- monoclinic HfO2 (P21/c), interstitial O next to interstitial O, charge +1, spin 1/2, about C1 symmetry, nucleus: O with 1 O at 1.46 Å and 3 Hf at 2.17 to 2.29 Å, part of the defect, 4.71 Å from the atom with the most spin: r2SCAN on HSE06 geometries ¹⁷O nuclear quadrupole coupling e²Qq/h -17.7 MHz, net unpaired spin inside the atomic Voronoi polyhedron 0.000 electrons
- alpha-quartz silicon(IV) oxide, defect pair of B incorporated on the Si sublattice and C incorporated on the O sublattice (B_Si–C_O), charge -1, spin 1, about C1 symmetry, nucleus: O with 1 B at 1.47 Å and 1 Si at 1.57 Å, 2.5 Å from the atom with the most spin: r2SCAN on HSE06 geometries ¹⁷O nuclear quadrupole coupling e²Qq/h -5.68 MHz, net unpaired spin inside the atomic Voronoi polyhedron 0.031 electrons
- monoclinic zirconium(IV) oxide (P21/c), O vacancy (V_O), charge +1, spin 1/2, on the O site with 3 Zr at a mean 2.09 Å, about C1 symmetry, nucleus: O with 4 Zr at 2.10 to 2.28 Å, 4.98 Å from the atom with the most spin: DD-PBE0 on HSE06 geometries (remark: the sign means little, as η is near 1) ¹⁷O nuclear quadrupole coupling e²Qq/h -0.67 MHz
- α-aluminum(III) oxide (R-3c), Sn incorporated on the Al sublattice (Sn_Al), charge 0, spin 1/2, about C3 symmetry, nucleus: O with 4 Al at 1.82 to 2.00 Å, 4.21 Å from the atom with the most spin, mean of 3 alike: DD-PBE0 on HSE06 geometries (remark: this charge is never the stable one; the sign means little, as η is near 1) ¹⁷O nuclear quadrupole coupling e²Qq/h -2.17 MHz
- α-quartz germanium(IV) oxide (P3121), Ge vacancy (V_Ge), charge -3, spin 1/2, about C1 symmetry, nucleus: O with 1 Ge at 1.77 Å, with the most spin: r2SCAN on HSE06 geometries (remark: this charge is never the stable one) ¹⁷O nuclear quadrupole coupling e²Qq/h -14.4 MHz, net unpaired spin inside the atomic Voronoi polyhedron 0.941 electrons